Computed values

Formula & Space group & Method & Bulk modulus B [GPa] \\
\hline
TaPtAl & I4mm & PET-OMat-S (machine-learned potential) & 191 \\